formula, space group, functional, computed minimum direct band gap [eV], computed band gap with SOC [eV]
Cs3Sn2I5Cl2, "I4/mmm, tetragonal", r2SCAN+rVV10, 0.84, 0.61